Simulation summary

crystal	symmetry	theory	remark	orientationally averaged effective hole mass (harmonic average) [mₑ]
monoclinic ordered SnS0.5Se1.5	Pm, No. 6	rev-vdW-DF2	-	0.585
monoclinic ordered W0.5Mo0.5Te2	Cm, No. 8	GLLB-SC	-	1.482
CdMg2Zn2O5	Cm	PBE+D4	doubtful	0.713
trigonal ordered SnS1.25Se0.75	P3m1, No. 156	r²SCAN+rVV10	-	0.756